Computed values

Compound; Space group; Case; Theory; Remark; Result
Re₃Co₅; Pmm2, no. 25; (010) biaxial strain, ε = -2.4%; PBEsol; doubtful; elastic strain energy 27.64 meV per atom
InGa₅As₅Sb; P3m1, no. 156; (0001) biaxial strain, ε = +1.2%; SevenNet-l3i5 (machine-learned potential); -; "elastic strain energy 2.254 meV per atom; direction-averaged in-plane stress σip (positive for tension) 1.135 GPa"
Ti₂NbCN₂; P3̄m1, no. 164; -4.5% (0001) biaxial strain, out-of-plane dimension fixed; PBEsol; -; "elastic strain energy 96.20 meV per atom; direction-averaged in-plane stress σip (positive for tension) -37.82 GPa"
Ti₂Mo₂C₃Si; P6₃/mmc, no. 194; (0001) biaxial strain, ε = -1.6%; SevenNet-0 (machine-learned potential); -; "elastic strain energy 4.255 meV per atom; direction-averaged in-plane stress σip (positive for tension) -3.587 GPa"
Si₄CGe₃; Pm, no. 6; uniaxial [001] strain of +3.6%; PET-MAD-S 1.6 (machine-learned potential); -; "elastic strain energy 14.93 meV per atom; uniaxial tensile stress (negative in compression) 7.022 GPa"
wurtzite GaAs; P63mc; -1.5% biaxial strain in the (0001) plane; MS2; -; "elastic strain energy 5.743 meV per atom; direction-averaged in-plane stress σip (positive for tension) -2.744 GPa"
HfSiO₄; F4̄3m, no. 216; (111) biaxial strain, ε = +1%; PBE; -; "elastic strain energy 1.738 meV per atom; direction-averaged in-plane stress σip (positive for tension) 1.309 GPa"
SrHfSb2Te2; P4mm; -2.25% biaxial strain in the (100) plane, other dimensions held; PBEsol; -; "elastic strain energy 11.46 meV per atom; direction-averaged in-plane stress σip (positive for tension) -3.114 GPa"
L10 NiFe; P4/mmm, no. 123; (001) biaxial strain, ε = +1%; CHGNet 0.3.0 (machine-learned potential); -; "elastic strain energy 0.319 meV per atom; direction-averaged in-plane stress σip (positive for tension) 0.393 GPa"
Sn4S3Se5; Cm; +2% biaxial strain in the (100) plane; SevenNet-l3i5+D3(BJ) (machine-learned potential); -; "elastic strain energy 6.200 meV per atom; direction-averaged in-plane stress σip (positive for tension) 1.898 GPa"
WP2; C2/m; +4.5% shear strain between [010] and [001]; PET-OMat-S (machine-learned potential); -; "elastic strain energy 7.441 meV per atom; stress in shear 3.601 GPa"
SnSi₅Ge₆; Cm, no. 8; uniaxial [010] strain of -0.5%; MACE-MPA-0 (machine-learned potential); -; "elastic strain energy 0.170 meV per atom; uniaxial tensile stress (negative in compression) -0.473 GPa"
ordered In₀.₅Ga₀.₅Sb₀.₇₅P₀.₂₅; R3m, no. 160; +2% (0001) biaxial strain, out-of-plane dimension fixed; PET-OMat-S (machine-learned potential); -; "elastic strain energy 7.264 meV per atom; direction-averaged in-plane stress σip (positive for tension) 1.815 GPa"
ordered Na₀.₈Li₀.₂Br; I4/mmm, no. 139; uniaxial [001] strain of +0.5%; PBE; -; "elastic strain energy 0.069 meV per atom; uniaxial tensile stress (negative in compression) 0.167 GPa"
Hf₂Zr₂AuCu; C2/m, no. 12; -4.5% (010) biaxial strain, out-of-plane dimension fixed; PET-OMat-S (machine-learned potential); -; "elastic strain energy 72.85 meV per atom; direction-averaged in-plane stress σip (positive for tension) -14.34 GPa"
ordered W₀.₅Mo₀.₅O₃; P4cc, no. 103; (001) biaxial strain, ε = +0.5%; SevenNet-0 (machine-learned potential); -; "elastic strain energy 0.141 meV per atom; direction-averaged in-plane stress σip (positive for tension) 0.328 GPa"